{"formula": "am-In2O3", "case": "O atom (bonded to 4 In; 3.84 Å from the defect) at an O vacancy holding one H (charge -1; as H on metal; the missing O was bonded to 3 In; nearest metals In at 1.7 Å, In at 1.9 Å, In at 2.2 Å, In at 3.3 Å and In at 3.7 Å)", "xc": "HSE06 on r2SCAN geometries", "remark": "such values missed their lab check; a learned potential made the glass; the structure isn't a minimum in HSE06; it may ionize in a larger cell; metals trap two of the electrons, and in HSE06 such forms are almost never as stable as charge +1", "¹⁷O C_Q [MHz]": -2.10}
{"formula": "fluorine-passivated α-Al2O3(0001) with 10.2 fluorine atoms per nm²", "case": "ligand transfer F* + TiCl4 → Cl* + TiFCl3, which hands Cl to a top Al atom (originally bonded to 2 O and 2 F; already with 1 Cl in place of as many F), 1.37 nm² slab cell", "xc": "RPBE//r2SCAN+rVV10", "remark": "not checked against measurements; the starting surface has a lower form", "initial-state adsorption energy E_ads (negative values indicate binding) [eV]": 0.23, "reaction energy from the separated reactants to the separated products [eV]": 1.20}
{"formula": "aluminum nitride", "case": "Y at the Al position adjacent to Ga at the Al position, charge +1, spin 1/2, about C1 symmetry, nucleus: N with 3 Al at 1.88 to 1.90 Å and 1 Ga at 1.90 Å, 2.85 Å from the atom with the most spin", "xc": "DD-PBE0 on HSE06 geometries", "a_iso(¹⁴N) [MHz]": 2.73, "dipolar hyperfine coupling T of ¹⁴N (A∥ = A_iso + 2T) [MHz]": 4.23, "¹⁴N NQCC [MHz]": 1.43, "∫(ρ↑ − ρ↓) dV over the atom's Voronoi cell [electrons]": 0.075}
{"formula": "an O vacancy near the interface of Al-doped HfO2/SiO2 on Si(001)", "case": "2.3 Å into the amorphous SiO2 from interface 2, the first interface of SiO2 with HfO2, total charge 0, reaction: Si-Si + H2 → Si-H + H-Si", "xc": "HISS", "remark": "one path at one site in one model; an end point may not be fully relaxed; not checked against measurements", "Ea,rev [eV]": 3.06}
{"formula": "non-crystalline Ga-Zn oxide of metal composition Ga:Zn = 1:2", "case": "O atom (neighbours Zn at 1.81 Å (which has 3 O), Ga at 1.86 Å (4 O), Zn at 1.99 Å (4 O); 2.44 Å from the defect) at an O vacancy (charge +2; the missing O was bonded to 1 Ga and 3 Zn; nearest metals Ga at 2.1 Å, Zn at 2.4 Å, Zn at 2.4 Å, Zn at 2.6 Å and Zn at 3.3 Å)", "xc": "LAK on r2SCAN geometries", "remark": "such values missed their lab check; a learned potential made the glass; includes a lasting rearrangement of the glass", "¹⁷O C_Q [MHz]": 4.30, "ηQ": 0.50}
{"formula": "hydroxylated α-cristobalite SiO2(101) (single silanols, 4.9 OH/nm²)", "case": "surface O atom (bonded to H and Si, and to In of the adsorbate; level with the adsorbate-free surface's top heavy atom) beside the adsorbed product of the step O-InEt2* + O3 → O-InEt(OOOEt)* (earlier: InEt3 binds at O-H and loses Et as C2H6), θ = 0.61 nm⁻²", "xc": "r2SCAN+rVV10", "remark": "the product may have lower forms", "O-H bond distance [Å]": 0.97, "O-Si bond distance [Å]": 1.66, "substrate–adsorbate bond distance d(O–In) [Å]": 2.37}
{"formula": "bare wurtzite ZnO(10-10)", "case": "ordered monolayer of the amine C4H11N (R-NH2 → RNH2*, R = butyl), 3.98 molecules per nm², 2 per cell", "xc": "rev-vdW-DF2", "remark": "not checked against measurements", "ΔE_rxn per molecule (vs uncoated surface + gas, negative if favourable) [eV]": -1.62, "grafting energy per unit area from the vapour onto the ungrafted surface (negative = favourable) [eV/nm²]": -6.4}
{"formula": "SiH2N(CH3)2/CoSi2(110) with mixed Co/Si termination", "xc": "rev-vdW-DF2", "remark": "this method missed its lab check", "formation energy relative to CH4(g), NH3(g), SiH4(g) and H2(g) [eV]": 0.17}
{"formula": "zinc-blende ZnSe", "sg": "F-43m", "case": "Ti on Zn's site, in its lowest form at each charge", "xc": "DD-r2SCAN", "remark": "not checked against measurements", "relaxation volume (charge state +2, electron reservoir at the VBM) [Å^3]": 14.4, "V_rel (q = +2, EF = CBM) [Å^3]": 36.8, "slope of defect formation energy vs. (001) biaxial tensile strain, charge state +2, Fermi level at VBM [meV/%]": -49, "first derivative of the defect formation energy with respect to tensile strain, [110] uniaxial stress, q = +2, Fermi level pinned at the top of the valence band [meV/%]": -25}
{"formula": "reaction Al(C2H5)2(Cp)* → Al(C2H5)(Cp)* + C2H5* on Al/Cu-terminated η2-CuAl(001) (axes b < c < a)", "xc": "harmonic transition-state theory on rev-vdW-DF2", "remark": "this method missed its lab check on barriers", "log10 of the reverse reaction rate per site in s⁻¹ at unit coverages and 300 °C": 8.8, "log10 of the reactive sticking coefficient at 300 °C": 0.0}
{"formula": "non-crystalline Ga-Zn oxide of metal composition Ga:Zn = 5:1", "case": "O atom (bonded to 2 Ga and 2 Zn; 3.02 Å from the defect) at an O vacancy (charge 0; the missing O was bonded to 3 Ga; nearest metals Ga at 1.5 Å, Ga at 1.8 Å, Ga at 2.4 Å, Zn at 3.2 Å and Ga at 3.5 Å)", "xc": "LAK on r2SCAN geometries", "remark": "such values missed their lab check; a learned potential made the glass", "¹⁷O C_Q [MHz]": -3.80}
{"formula": "uncoated GaN(10-10) substrate", "case": "ordered monolayer of the thiol C6H5F9S (R-SH → RS* + H*, R = 1H,1H,2H,2H-perfluorohexyl, H* on a surface anion), grafting density 3.04 molecules/nm², 1 per simulation cell", "xc": "rev-vdW-DF2", "remark": "this kind of calculation missed its lab check; such changes were mostly too negative", "work function change upon coating (vacuum level shift, no band bending) [eV]": 0.86}
{"formula": "reaction TiCpCl3* → Ti(cyclo[CCHCHCHCH])Cl3* + H* on Al-terminated γ-TiAl(110) precovered with 7.3 Cl per nm²", "case": "slab cell with a surface area of 1.37 nm²", "xc": "r2SCAN+rVV10//rev-vdW-DF2", "remark": "the same calculation in rev-vdW-DF2 missed its lab check on clean surfaces' barriers; the surface itself rearranges; the energy of spin polarization is rev-vdW-DF2's; counts from the reactant's rearranged layer; the top may be too high, as its layer is in a higher form than the reactant's; the search may have missed a lower arrangement of the layer; may include a further rebuilding of the surface; the layer is metastable; the slab's lower magnetic state isn't used", "change in transition-state energy from the clean surface, with both energies relative to the gas [eV]": 0.04}
{"formula": "gaseous ZnMe(NHMe)", "case": "name: methyl(methylamido)zinc", "xc": "binary-encounter-Bethe (BEB) theory on G0W0 levels//ωB97X-D3(BJ)", "remark": "not checked against measurements", "Maxwellian electron-impact ionization rate coefficient at Te = 2 eV [m³/s]": 4.4e-16, "Maxwellian electron-impact ionization rate coefficient at Te = 3 eV [m³/s]": 2.9e-15, "Maxwellian electron-impact ionization rate coefficient at Te = 5 eV [m³/s]": 1.7e-14, "Maxwellian electron-impact ionization rate coefficient at Te = 10 eV [m³/s]": 8.3e-14}
{"formula": "IGZO", "sg": "P2/m", "case": "Zn-on-Ga antisite defect adjacent to Hf at the In position, Ga and Zn ordered in rows, charge +1, spin 1/2, on the In site with 6 O at a mean 2.19 Å, about Cs symmetry, nucleus: In with 6 O at 2.15 to 2.25 Å, 3.14 Å from the atom with the most spin", "xc": "r2SCAN on HSE06 geometries", "indium-115 quadrupole coupling constant eQV_zz/h [MHz]": 180, "∫(ρ↑ − ρ↓) dV over the atom's Voronoi cell [electrons]": -0.002}
{"formula": "ordered In0.5Al0.5P", "sg": "P-4m2", "case": "Rh at the In position, chemical potentials referenced to the elemental phases", "xc": "rev-vdW-DF2 with HSE06 band edges", "remark": "not checked against measurements", "energy of defect formation with the Fermi level at the gap centre [eV]": 1.35, "favored charge state for the Fermi level at the gap center [e]": 0.00}